We ran r2SCAN+rVV10 on monolayer MoSe2 on monolayer WSe2 in the antiparallel AbA BaB configuration (stacking listed bottom to top, anions in uppercase, strained to a common in-plane lattice constant, symmetric dual-gate doping, electronic temperature 300 K, fixed atomic positions) (remark: not checked against measurements) and found that its share of the carriers on layer 1 from the bottom with 0.3×10¹³ electrons per cm² is 0.05, its share of the carriers on layer 2 from the bottom with 0.3×10¹³ electrons per cm² is 0.95, its share of the carriers on layer 1 from the bottom with 1×10¹³ electrons per cm² is 0.10, its share of the carriers on layer 2 from the bottom with 1×10¹³ electrons per cm² is 0.90, its share of the carriers on layer 1 from the bottom with 3×10¹³ electrons per cm² is 0.22 and its share of the carriers on layer 2 from the bottom with 3×10¹³ electrons per cm² is 0.78.